DFT results

β-Si₃N₄, silicon-site mercury, overall spin moment 1 μB when the defect charge is -1, 0 μB when it is -2 by DD-r2SCAN (remark: such barriers missed their lab check, and real ones can be far lower) → hole capture barrier from Marcus theory (initial charge state -2) 0.83 eV
monoclinic Ga₂O₃, oxygen-site tellurium, 3-fold Ga-coordinated O site, mean distance 1.91 Å, total magnetic moment 0 μB for q = +2 and 1 μB for q = +1 by DFT-r2SCAN (remark: a lower electronic state was found; one charge is never the lowest (negative U); the host also self-traps holes; from an extrapolated curve; such barriers missed their lab check, and real ones can be far lower) → hole capture barrier from Marcus theory (initial charge state +1) 0.01 eV
monoclinic ZrO₂ (P2₁/c), zirconium-site osmium, overall spin moment 2 μB when the defect charge is +2, 3 μB when it is +1 by DFT-HSE06 (remark: a lower electronic state was found; the carrier changes its orbital on the way; the host also self-traps holes; such barriers missed their lab check, and real ones can be far lower) → hole capture barrier from Marcus theory (initial charge state +1) 0.00 eV
alpha-quartz SiO₂ (P3₂21), silicon-site niobium, overall spin moment 0 μB when the defect charge is +1, 1 μB when it is 0 by DFT-r2SCAN (remark: the carrier changes its orbital on the way; such barriers missed their lab check, and real ones can be far lower) → Marcus activation energy for electron capture by the defect in charge state +1 0.25 eV, classical hole-capture energy barrier from the crossing of the configuration-coordinate curves, initial charge 0 1.33 eV, hole capture barrier from Marcus theory (initial charge state 0) 1.06 eV
wurtzite GaN (P6₃mc), gallium-site osmium, overall spin moment 0 μB when the defect charge is +1, 1 μB when it is 0 by DFT-r2SCAN (remark: one charge would lose its carrier to a band; from an extrapolated curve; such barriers missed their lab check, and real ones can be far lower) → Marcus activation energy for electron capture by the defect in charge state +1 0.15 eV, hole capture barrier from Marcus theory (initial charge state 0) 1.41 eV
4H-SiC (P63mc), In on Si's site, on the hexagonal site of Si, net spin 1 μB at charge 0 and 0 μB at charge -1 by DD-r2SCAN (remark: such barriers missed their lab check, and real ones can be far lower) → hole capture barrier from Marcus theory (initial charge state -1) 0.05 eV
c-Si, substitutional iron, overall spin moment 3 μB when the defect charge is +1, 4 μB when it is 0 by DD-r2SCAN (remark: the spin is unsure; such barriers missed their lab check, and real ones can be far lower) → hole capture barrier from Marcus theory (initial charge state 0) 0.01 eV
baddeleyite-type HfO₂, hafnium-site magnesium, overall spin moment 1 μB when the defect charge is -1, 0 μB when it is -2 by HISS (remark: one charge is never the lowest (negative U); the carrier changes its orbital on the way; the host also self-traps holes; such barriers missed their lab check, and real ones can be far lower) → hole capture barrier from Marcus theory (initial charge state -2) 0.00 eV
bixbyite In2O3 (Ia-3), Cr on In's site, on the In site with 6 O neighbours at a mean 2.19 Å, net spin 1 μB at charge +2 and 2 μB at charge +1 by DFT-r2SCAN (remark: the host also self-traps holes; from an extrapolated curve; such barriers missed their lab check, and real ones can be far lower) → hole capture barrier from Marcus theory (initial charge state +1) 0.09 eV
w-AlN, complex formed by aluminum-site beryllium and an aluminum vacancy, overall spin moment 1 μB when the defect charge is -1, 0 μB when it is -2 by DD-r2SCAN (remark: the spin is unsure; may be a broken-symmetry spin state; the pair isn't bound at some charges; such barriers missed their lab check, and real ones can be far lower) → hole capture barrier from Marcus theory (initial charge state -2) 1.35 eV
alpha-Al2O3 (R-3c), Fe on Al's site, net spin 5 μB at charge 0 and 4 μB at charge -1 by DFT-r2SCAN (remark: such barriers missed their lab check, and real ones can be far lower) → Marcus activation energy for electron capture by the defect in charge state 0 1.30 eV, classical hole-capture energy barrier from the crossing of the configuration-coordinate curves, initial charge -1 1.83 eV, hole capture barrier from Marcus theory (initial charge state -1) 1.65 eV
ordered Hf₀.₅Zr₀.₅O₂ (Pc), hafnium-site platinum, net magnetization 1 μB (q = -1), 0 μB (q = -2), metastable geometry for q = -1 by HISS (remark: the host also self-traps holes; such barriers missed their lab check, and real ones can be far lower) → hole capture barrier from Marcus theory (initial charge state -2) 0.36 eV